Calculated properties

crystal & symmetry & case & functional & remark & result \\
\hline
ordered Mg$_{0.25}$Hg$_{0.375}$Zn$_{0.375}$S & P3m1, No. 156 & - & DFT (PBEsol) & - & incompressibility 64 GPa \\
MgCd4Se5 & I-4 & - & vdW-DF3-opt2 & - & theoretical VBM–CBM gap 0.8 eV \\
Ti$_{4}$GaSnN$_{2}$ (titanium gallium tin nitride) & P-6m2, No. 187 & same cell size and shape as Zr$_{4}$GaSnN$_{2}$ & hybrid DFT (HSE06) & - & theoretical VBM–CBM gap 0.0 eV \\
TaHfSi & Fmmm & - & PET-OMAD-S (machine-learned potential) & - & incompressibility 161 GPa \\
PdGe$_{2}$ (palladium germanide) & Pnnm, No. 58 & - & DFT-LDA & - & DOS within ~0.2 eV of E$_{F}$ 0.353 states/eV per atom \\
In3GaAl2N6 & P3m1 & -2.4% biaxial strain in the (0001) plane & DFT (PBEsol) & without LO-TO splitting & highest phonon wavenumber at q = 0 (without LO–TO splitting) 803 cm⁻¹ \\
LuOsH6 & R-3m & - & DFT (PBEsol) & - & frequency of the lowest Γ-point optical mode (negative values denote imaginary frequencies) -593.0 cm⁻¹ \\
ordered TaHfGe$_{0.5}$Si$_{0.5}$ & P4mm, No. 99 & - & r²SCAN+SOC & - & DOS within ~0.2 eV of E$_{F}$ 0.551 states/eV per atom \\
Zn-Au-Al compound ZnAu$_{2}$Al & Cm, No. 8 & - & DFT (r2SCAN) & - & theoretical VBM–CBM gap 0.0 eV \\
La$_{2}$AlSi$_{2}$ (lanthanum aluminum silicide) & Immm, No. 71 & - & hybrid DFT (HSE06) & - & theoretical VBM–CBM gap 0.0 eV \\
rhombohedral Ca$_{3}$SiO$_{5}$ & R3m, No. 160 & - & DD-RSH-CAM & - & theoretical VBM–CBM gap 6.7 eV \\
NaScIn$_{2}$Cl$_{6}$ (sodium scandium indium chloride) & R3, No. 146 & - & DFT (r2SCAN) & - & mean atomic volume 27 Å^3/atom \\